compound & space group & case & functional & work function φ [eV] \\
\hline
Sn$_{3}$La$_{5}$C (10-10) surface & P6$_{3}$/mcm & outermost layer Sn, subsurface La & r²SCAN & 4.25 \\
L12 ZrRh3 & Pm-3m & (110) surface, ending in ZrRh over 2 Rh & r²SCAN & 3.83 \\
PtYSi (100) surface & Pnma & outermost layer half a plane of Y, subsurface Si, Pt, Pt, Si and 2 Y & r²SCAN & 2.40 \\
CrTa2Se6 & C2/m & (40-1) surface, ending in Se over Ta & r2SCAN+rVV10 & 4.85 \\
Nb$_{3}$FeS$_{6}$ (10-11) surface & P6$_{3}$22 & outermost layer Nb, subsurface S, S, Nb, S and Fe & r²SCAN & 4.05 \\
filled skutterudite SnCo$_{4}$Sb$_{12}$ (110) surface & - & outermost layer Sb, subsurface 2 Sb & r²SCAN & 4.65 \\
GaPd$_{5}$As (100) surface & P4/mmm & outermost layer Pd$_{3}$As, subsurface Pd$_{2}$Ga & r²SCAN & 4.90 \\
Zr5Ge3 & P63/mcm & (10-11) surface, ending in 2 Zr over Ge & r²SCAN & 3.33 \\
MgCr$_{3}$S$_{6}$O$_{24}$ (10-11) surface & R3 & outermost layer half a plane of O, subsurface 2 O & r²SCAN & 8.22 \\
MoV$_{2}$Se$_{2}$S$_{4}$ (0001) surface & P3m1 & outermost layer S, subsurface V, S, S, V, S and Se & r2SCAN+rVV10 & 5.98 \\
YbLiAs (100) surface & Pnma & outermost layer Li, subsurface As & r²SCAN & 4.00 \\
Heusler MnRu$_{2}$Si (111) surface & Fm-3m & outermost layer Si, subsurface Ru & r²SCAN & 5.30 \\
In$_{5}$AgLa (001) surface & P4/mmm & outermost layer half a plane of Ag, subsurface 2 In & r²SCAN & 4.00 \\
In$_{5}$Y$_{3}$ (111) surface & Cmcm & outermost layer Y, subsurface Y and 2 In & r²SCAN & 3.58 \\
Cu6Zn3As4S12 & R3 & (10-11) surface, ending in Zn (out of ZnS) over S (out of AsS) and Cu & r²SCAN & 4.94 \\
CaSrGe$_{2}$ (001) surface & Pmc2$_{1}$ & outermost layer half a plane of Ca, subsurface Ge & r²SCAN & 2.90 \\